Simulation summary

| Formula | Symmetry | Theory | Remark | E_mix (ref. RhAsS and RhAsSe, both P213) [meV/atom] |
|---|---|---|---|---|
| Rh2As2SeS | P2_1 | r²SCAN+rVV10 | doubtful: it includes the strain energy of another functional's geometry | 12.48 |